Simulation summary

Experimentally, SiO2 (amorphous) has a mean surface energy of 0.259 J/m² (296 K, surface in air, HF solution calorimetry). At the DFT-LDA level, the (100) surface plane of stishovite (SiO₂) (space group P4₂/mnm, tetragonal) (4.2 Å thick film) (remark: doubtful: it includes the strain energy of another functional's geometry) shows an E_surf of 1.62 J/m^2.

At the PET-OMat-S (machine-learned potential) level, HgCd₄S₄Te (space group Imm2, orthorhombic) (remark: without LO-TO splitting) shows a highest-frequency Γ mode without LO–TO splitting of 259 cm^-1.

According to TPSS, a neutral Ta vacancy defect (VTa) in Mo₂Ta (space group I4/mmm, tetragonal) (27-atom supercell) has an electronic DOS in a window of about ±0.4 eV centered on the Fermi energy of 0.668 states/eV per atom.

At the DFT-LDA level, a neutral Al vacancy defect (VAl) (12-fold site) in Al₅CoSc (space group P4/mmm, tetragonal) (28-atom simulation cell, with respect to the elemental phases) (remark: doubtful: it includes the strain energy of another functional's geometry) shows a formation enthalpy of 2.03 eV.

At the r2SCAN meta-GGA level, TaTiPtAl3 (space group P63mc) shows a cell volume per atom of 15.4 Å³/atom.

At the HISS+SOC level, the (112̄0) surface plane of Pb₃MgS₂Se₂ (space group R3m, rhombohedral) (4.1 Å thick film) shows a CBM depth below vacuum of 3.08 eV.

According to HSE06 hybrid DFT, the (112̄0) surface plane of AlGa₃PAs₃ (space group P3m1, trigonal) (5.9 Å thick film) has a theoretical E_g^dir of 1.576 eV.

At the AM05 level, Hf3AlN (space group Cmcm) (remark: doubtful: it includes the strain energy of another functional's geometry) shows an E_form of -1.01 eV per atom.